{"formula": "OH-terminated m-HfO2(-111) (terminal OH: 2.3 nm⁻², bridging OH: 2.3 nm⁻²)", "case": "C atom (in C8H18HfO2; bonded to O and 3 C; one of 2 alike) of the adsorbed product of the step O-H* + O-Hf(OtBu)3* → (O)2Hf(OtBu)2* + tBuOH (earlier: Hf(OtBu)4 binds at O-H and loses OtBu as tBuOH), surface coverage 0.76 nm⁻²", "xc": "PBEsol ΔSCF on r2SCAN+rVV10 geometries", "remark": "its lab check passed, but had no case like this; the product may have lower forms", "E_B(C 1s) (adsorbate-free surface E_vac = 0, calibrated to one experimental line) [eV]": 291.38}
{"formula": "amorphous Si3N4 surface bearing 4.3 F nm⁻² and 4.3 NH nm⁻²", "case": "C atom (bonded to 3 H and Al; one of 3 alike) of intact adsorbed AlMe3, surface coverage 0.86 nm⁻²", "xc": "r2SCAN ΔSCF on r2SCAN+rVV10 geometries", "remark": "its lab check passed, but had no case like this; one small patch, and a learned potential made the glass; the surface is metastable, as it has a lower form", "E_B(C 1s) (adsorbate-free surface E_vac = 0, calibrated to one experimental line) [eV]": 287.49}
{"formula": "α-cristobalite SiO2(101) with 4.9 single silanols per nm²", "case": "C atom (in C8H24N4O3Ta; bonded to 3 H and N; one of 7 alike) of the adsorbed product of the step O-Ta(NMe2)4* + O3 → O-Ta(NMe2)3(NMeCH2-OOOH)* (earlier: Ta(NMe2)5 binds at O-H and loses NMe2 as HNMe2), coverage 0.61 per nm²", "xc": "HSE06 ΔSCF on r2SCAN+rVV10 geometries", "remark": "its lab check passed, but had no case like this; the product may have lower forms", "E_B(C 1s) (adsorbate-free surface E_vac = 0, calibrated to one experimental line) [eV]": 291.08}
{"formula": "0.25 ML O(hcp)/Ru(0001)-(2×2)", "case": "C atom (bonded to O and 3 C; one of 4 alike) of intact adsorbed Hf(OtBu)4, surface coverage 0.57 nm⁻²", "xc": "PBEsol ΔSCF on r2SCAN+rVV10 geometries", "remark": "its lab check passed, but had no case like this; a bond of the surface opens", "C 1s binding energy (referenced to the Fermi level, calibrated to one measured line) [eV]": 286.23}